{"compound": "Sm6Co2In", "space_group": "Immm", "method": "DFT (r2SCAN)", "second-order elastic constant C44 [GPa]": 21.2, "second-order elastic constant C55 [GPa]": 19.1, "second-order elastic constant C66 [GPa]": 25.5}
{"compound": "YAu4ZnAl2", "space_group": "R-3m", "method": "DFT (r2SCAN)", "nearest-neighbour bond length d(Au–Al) [Å]": 2.63, "nearest-neighbour bond length d(Au–Zn) [Å]": 2.70, "nearest-neighbour bond length d(Y–Au) [Å]": 3.03}
{"compound": "Ta2NiAl", "space_group": "P4mm", "method": "DFT (r2SCAN)", "calculated E_g^SOC [eV]": 0.00}
{"compound": "Pd5In2Ge", "space_group": "Pbam", "method": "DFT (r2SCAN)", "average Bader volume per Pd atom [Å³]": 17.1, "average Bader volume per In atom [Å³]": 15.2, "average Bader volume per Ge atom [Å³]": 13.6}